First-principles data

When MoO2Cl2 on Ru(0001) with one hcp-hollow O per four surface Ru atoms in a (2×2) arrangement (molecular adsorption, coverage 0.99 nm⁻²) is calculated with rev-vdW-DF2 (remark: not checked against measurements; at best metastable, as a reacted form is lower in r2SCAN+rVV10), the electronic adsorption energy ΔE_ads, exothermic negative is -2.01 eV.